formula, symmetry, theory, remark, result
YSc2In3TeS5, Cm, r²SCAN, doubtful: the cell and its end members may not have kept one structure, "E_mix (ref. YSc2In3Te6 and YSc2In3S6, both C2/m) -17.04 meV/atom"
monoclinic ordered Hg0.25Cd0.75S0.25Se0.75, "Cm, monoclinic", r²SCAN, -, heat of formation -0.6 eV/atom